HfNiSi (space group Pnma) / r2SCAN meta-GGA / ε_2^inter(0.5 eV) 23 / ε_2^inter(0.75 eV) 36 / ε_2^inter(1 eV) 39 / ε_2^inter(1.25 eV) 34 / ε_2^inter(1.5 eV) 27 / ε_2^inter(2 eV) 22
SrP5 (space group Pnma) / r2SCAN meta-GGA / ε_2^inter(0.5 eV) 5.2 / ε_2^inter(0.75 eV) 4.7 / ε_2^inter(1 eV) 11 / ε_2^inter(1.25 eV) 9.5 / ε_2^inter(1.5 eV) 8.4 / ε_2^inter(2 eV) 10
Rh3Ge (space group I4/mcm) / r2SCAN meta-GGA / ε_2^inter(0.5 eV) 94 / ε_2^inter(0.75 eV) 66 / ε_2^inter(1 eV) 64 / ε_2^inter(1.25 eV) 50 / ε_2^inter(1.5 eV) 42 / ε_2^inter(2 eV) 35
Ca2Mn2Si2C (space group I4/mmm) / r2SCAN+rVV10 / ε_2^inter(3 eV) 11 / ε_2^inter(5 eV) 6.6
InTiSe2 (space group R-3m) / r2SCAN meta-GGA / ε_2^inter(3 eV) 5.9 / ε_2^inter(5 eV) 8.7
Ti2V3Mo4 (space group P-3m1) / r2SCAN meta-GGA / ε_2^inter(0.5 eV) 121 / ε_2^inter(0.75 eV) 73 / ε_2^inter(1 eV) 48 / ε_2^inter(1.25 eV) 32 / ε_2^inter(1.5 eV) 29 / ε_2^inter(2 eV) 29
Sc6CoIn2 (space group P-62m) / r2SCAN meta-GGA / ε_2^inter(3 eV) 12 / ε_2^inter(5 eV) 6.2
Au3Sn2Si (space group C2/c) / r2SCAN meta-GGA / ε_2^inter(0.5 eV) 75 / ε_2^inter(0.75 eV) 40 / ε_2^inter(1 eV) 31 / ε_2^inter(1.25 eV) 30 / ε_2^inter(1.5 eV) 34 / ε_2^inter(2 eV) 24
LuAuSi (space group P-6m2) / r2SCAN meta-GGA / ε_2^inter(0.5 eV) 1.3 / ε_2^inter(0.75 eV) 2.9 / ε_2^inter(1 eV) 17 / ε_2^inter(1.25 eV) 43 / ε_2^inter(1.5 eV) 39 / ε_2^inter(2 eV) 21
AuAsTe (space group Cm) / r2SCAN+rVV10 / ε_2^inter(3 eV) 13 / ε_2^inter(5 eV) 5.8
Hf2Zn3In (space group Fmmm) / r2SCAN meta-GGA / ε_2^inter(3 eV) 13 / ε_2^inter(5 eV) 13
TaNiP2 (space group Pnma) / r2SCAN meta-GGA / ε_2^inter(0.5 eV) 47 / ε_2^inter(0.75 eV) 40 / ε_2^inter(1 eV) 35 / ε_2^inter(1.25 eV) 32 / ε_2^inter(1.5 eV) 27 / ε_2^inter(2 eV) 18
Pt2MnAl (space group P4/mmm) / r2SCAN meta-GGA / ε_2^inter(3 eV) 19 / ε_2^inter(5 eV) 7.0
Sc3P2Se (space group I4/mmm) / r2SCAN meta-GGA / ε_2^inter(0.5 eV) 3.5 / ε_2^inter(0.75 eV) 1.5 / ε_2^inter(1 eV) 0.91 / ε_2^inter(1.25 eV) 3.1 / ε_2^inter(1.5 eV) 5.5 / ε_2^inter(2 eV) 7.7
Pd7SnGe2 (space group I4/mmm) / r2SCAN meta-GGA / ε_2^inter(0.5 eV) 78 / ε_2^inter(0.75 eV) 33 / ε_2^inter(1 eV) 21 / ε_2^inter(1.25 eV) 24 / ε_2^inter(1.5 eV) 22 / ε_2^inter(2 eV) 19
palladium diarsenide (space group Pnnm) / r2SCAN meta-GGA / ε_2^inter(3 eV) 21 / ε_2^inter(5 eV) 7.1
Ag2AuSnTe4 (space group I-42m) / r2SCAN+rVV10 / ε_2^inter(3 eV) 6.6 / ε_2^inter(5 eV) 9.1
TaIr2Ge2 (space group Pnnm) / r2SCAN meta-GGA / ε_2^inter(0.5 eV) 8.3 / ε_2^inter(0.75 eV) 12 / ε_2^inter(1 eV) 12 / ε_2^inter(1.25 eV) 17 / ε_2^inter(1.5 eV) 21 / ε_2^inter(2 eV) 18
SrLaPd2P2 (space group P63/mmc) / r2SCAN meta-GGA / ε_2^inter(0.5 eV) 9.4 / ε_2^inter(0.75 eV) 19 / ε_2^inter(1 eV) 8.0 / ε_2^inter(1.25 eV) 7.0 / ε_2^inter(1.5 eV) 6.5 / ε_2^inter(2 eV) 15
Bi3Sb2Te2 (space group C2/m) / r2SCAN+rVV10 / ε_2^inter(0.5 eV) 20 / ε_2^inter(0.75 eV) 13 / ε_2^inter(1 eV) 12 / ε_2^inter(1.25 eV) 19 / ε_2^inter(1.5 eV) 33 / ε_2^inter(2 eV) 35
TiTa2Rh9 (space group P4/mmm) / r2SCAN meta-GGA / ε_2^inter(3 eV) 42 / ε_2^inter(5 eV) 8.8
Ba3Pd4Au4 (space group I-43m) / r2SCAN meta-GGA / ε_2^inter(0.5 eV) 1.6 / ε_2^inter(0.75 eV) 19 / ε_2^inter(1 eV) 34 / ε_2^inter(1.25 eV) 33 / ε_2^inter(1.5 eV) 28 / ε_2^inter(2 eV) 18
YSc2In9 (space group P4/mmm) / r2SCAN meta-GGA / ε_2^inter(3 eV) 13 / ε_2^inter(5 eV) 6.9
SrAlAs (space group Pnma) / r2SCAN+rVV10 / ε_2^inter(0.5 eV) 18 / ε_2^inter(0.75 eV) 5.9 / ε_2^inter(1 eV) 4.0 / ε_2^inter(1.25 eV) 3.8 / ε_2^inter(1.5 eV) 3.8 / ε_2^inter(2 eV) 10
W5RuPt4 (space group P4/mmm) / r2SCAN meta-GGA / ε_2^inter(0.5 eV) 62 / ε_2^inter(0.75 eV) 63 / ε_2^inter(1 eV) 53 / ε_2^inter(1.25 eV) 42 / ε_2^inter(1.5 eV) 37 / ε_2^inter(2 eV) 31
HfZr3N (space group Cm) / r2SCAN meta-GGA / ε_2^inter(3 eV) 12 / ε_2^inter(5 eV) 7.2
MgNiPt2 (space group Cmmm) / r2SCAN meta-GGA / ε_2^inter(0.5 eV) 65 / ε_2^inter(0.75 eV) 46 / ε_2^inter(1 eV) 37 / ε_2^inter(1.25 eV) 27 / ε_2^inter(1.5 eV) 23 / ε_2^inter(2 eV) 18
Ti4Ni2P3 (space group Amm2) / r2SCAN meta-GGA / ε_2^inter(3 eV) 14 / ε_2^inter(5 eV) 9.7
Pd2Cu3 (space group C2/m) / r2SCAN meta-GGA / ε_2^inter(0.5 eV) 31 / ε_2^inter(0.75 eV) 29 / ε_2^inter(1 eV) 35 / ε_2^inter(1.25 eV) 30 / ε_2^inter(1.5 eV) 25 / ε_2^inter(2 eV) 16
TaNbFe4 (space group F-43m) / r2SCAN meta-GGA / ε_2^inter(3 eV) 18 / ε_2^inter(5 eV) 12
Sc4Cu3In (space group R-3m) / r2SCAN meta-GGA / ε_2^inter(3 eV) 9.5 / ε_2^inter(5 eV) 10
RuIrGaGe (space group F-43m) / r2SCAN meta-GGA / ε_2^inter(0.5 eV) 85 / ε_2^inter(0.75 eV) 38 / ε_2^inter(1 eV) 25 / ε_2^inter(1.25 eV) 23 / ε_2^inter(1.5 eV) 19 / ε_2^inter(2 eV) 16